Simulation summary

1. fragmentation of the vapor-phase tetrahydrofuran complex SiH<sub>2</sub>(C4H8O) on electron capture into H⁻ and SiH(C4H8O), thf: tetrahydrofuran: r2SCAN-D4//ωB97X-D3(BJ) (remark: not checked against measurements) thermochemical threshold at 0 K 2.48 eV
2. bare Cu(111) surface, N atom (in C6H16NSi; bonded to 2 C and Si) of reacted SiH3(NiPr2) (split into C6H16NSi (on Cu) and H (on Cu)), 1.14 nm⁻² coverage: r2SCAN ΔSCF on r2SCAN+rVV10 geometries (remark: its lab check passed, but had no case like this; other products may be lower) BE(N 1s) relative to the Fermi edge with single-line experimental calibration 397.85 eV